tetragonal CrPd3 (space group I4/mmm); r²SCAN (remark: doubtful); volume per atom: 14.8 Å3/atom
tetragonal Co2Pt5Zr (space group I4/mmm); SevenNet-l3i5 (machine-learned potential); volume per atom: 15.0 Å3/atom
tetragonal BaCrS2 (space group P4/nmm); LDA; volume per atom: 22.2 Å3/atom
rhombohedral Al5As7PSb3 (space group R3m); r²SCAN; volume per atom: 26.4 Å3/atom
Sn2Ge3C (space group Cm); vdW-DF3-opt2; volume per atom: 22.1 Å3/atom
MnNi2Al3 (space group P4/mmm); r²SCAN; volume per atom: 12.4 Å3/atom
tetragonal yttrium platinum borocarbide (space group I4/mmm), [001] axis strained uniaxially by -1%; r²SCAN+SOC; volume per atom: 12.8 Å3/atom
monoclinic CaK2Se4Zr (space group P2/m); PET-MAD-S 1.6 (machine-learned potential); volume per atom: 28.0 Å3/atom
monoclinic C7H3F2Sb (space group P21/m); PBEsol+D3(BJ); volume per atom: 12.4 Å3/atom
monoclinic SSeSi (space group P21/c), [001] axis strained uniaxially by -1%; HSE06+D3; volume per atom: 26.0 Å3/atom
MgMnO2 (space group P21/m); PBEsol; volume per atom: 9.9 Å3/atom
rhombohedral C3LuNY7 (space group R3m), 3 GPa; PBEsol; volume per atom: 20.6 Å3/atom